DFT results

VFeRuAl [#216], conduction electrons
functional: r2SCAN + SOC
remark: The undoped crystal's own electrons and holes change the coefficient by 10 μV/K or more up to 10²⁰ per cm³ at 300 K, up to 10²⁰ at 600 K and up to 10²¹ at 900 K, and the second set's often at heavier doping and lower temperature too. Those values hang on the overlap, and on giving electrons and holes the same relaxation time. HSE06 gives these bands a gap of 0.71 eV
Seebeck coefficient at 300 K and a carrier concentration of 1e+18 cm⁻³: -4 μV K⁻¹
Seebeck coefficient at 300 K and a carrier concentration of 1e+19 cm⁻³: -5 μV K⁻¹
Seebeck coefficient at 300 K and a carrier concentration of 1e+20 cm⁻³: -15 μV K⁻¹
Seebeck coefficient at 300 K and a carrier concentration of 1e+21 cm⁻³: -30 μV K⁻¹

calcite-type AlBO<sub>3</sub>, hole carriers
functional: HSE06 + SOC
Seebeck coefficient at 300 K and a carrier concentration of 1e+18 cm⁻³: 654 μV K⁻¹
Seebeck coefficient at 300 K and a carrier concentration of 1e+19 cm⁻³: 456 μV K⁻¹
Seebeck coefficient at 300 K and a carrier concentration of 1e+20 cm⁻³: 262 μV K⁻¹
Seebeck coefficient at 300 K and a carrier concentration of 1e+21 cm⁻³: 100 μV K⁻¹

LiNbO3-type ZnGeO3 [R3c], electrons
functional: HSE06 + SOC
Seebeck coefficient at 300 K and a carrier concentration of 1e+18 cm⁻³: -325 μV K⁻¹
Seebeck coefficient at 300 K and a carrier concentration of 1e+19 cm⁻³: -145 μV K⁻¹
Seebeck coefficient at 300 K and a carrier concentration of 1e+20 cm⁻³: -39 μV K⁻¹

Lu<sub>2</sub>O<sub>2</sub>S [#164], hole carriers
functional: r2SCAN + SOC
Seebeck coefficient at 300 K and a carrier concentration of 1e+18 cm⁻³: 579 μV K⁻¹
Seebeck coefficient at 300 K and a carrier concentration of 1e+19 cm⁻³: 383 μV K⁻¹
Seebeck coefficient at 300 K and a carrier concentration of 1e+20 cm⁻³: 204 μV K⁻¹
Seebeck coefficient at 300 K and a carrier concentration of 1e+21 cm⁻³: 65 μV K⁻¹